DFT results

Q: What does HSE06 on r2SCAN geometries give for a Ga atom (bonded to 4 O; 3.18 Å from the defect) at interstitial H (charge -1; as H on metal; nearest metals Ga at 1.5 Å, Ga at 3.2 Å and In at 4.0 Å) in low-density a-InGaZnO4 model with ρ = 4.75 g·cm⁻³ (remark: such values missed their lab check; a learned potential made the glass; usually not the lowest form at this charge)?
A: The C_Q (e²qQ/h) of ⁷¹Ga is -14.9 MHz.